Se1 Zn1 (space group No. 129), 2D sheet, 2-layer stack | HSE06@PBE | electron affinity (EA) 3.42 eV [experiment: Se1 Zn1 (F-43m): electron affinity = 4.09 eV (approximate value)]
C4 Ge1 Si9 (space group No. 8), V(Si)^{×} (site 5 of 9), 42-atom supercell, elemental reference states | r2SCAN | E_form 1.86 eV
CoPt (space group Pmma) | AM05 | magnetization M 1.15 μB per atom [experiment: CoPt (tetragonal, P4/mmm): saturation moment per atom = 1.18 μB (low temperature)]
Cu6AlSn (space group Pmm2) | PET-MAD-S 1.6 (machine-learned potential) | bulk modulus B 121 GPa
Cu1 O2 Zn1 (space group No. 156), (11-20) face, slab thickness = 8.0 Å | PBE+U | DOS within ~0.2 eV of EF 0.586 states/eV per atom
Sn2GeSi (space group Cm), (010) surface, 11.0 Å film | PBEsol | surface energy 0.59 J/m²
Al5 Ga1 N6 (space group No. 157) | LDA (remark: doubtful: it includes the strain energy of another functional's geometry) | formation energy -1.53 eV per atom
Cd2SSe (space group P4/mmm) | LDA | calculated band-gap energy 0.00 eV
rosiaite (PbSb2O6), (11-20) face, slab thickness = 5.4 Å | PBE | ionization potential (IP) 6.90 eV
L12 Au3Ag (space group Pm-3m), neutral Au-on-Ag antisite, 32-atom cell, Ag-rich | PBEsol | E_form 0.25 eV
RbAuCl3 (space group C2/m) | PBEsol+D3(BJ) (remark: doubtful: it includes the strain energy of another functional's geometry) | formation energy -1.09 eV per atom
Se2 Si1 (space group No. 15), S(Se), substituted fraction x = 1/24 | HSE06@PBE | calculated widest band gap in the vicinity of the Fermi level 2.639 eV | calculated gap between the highest occupied and lowest unoccupied levels 2.639 eV [experiment: undoped Se2 Si1 (phase not stated): band gap = 2.4 eV]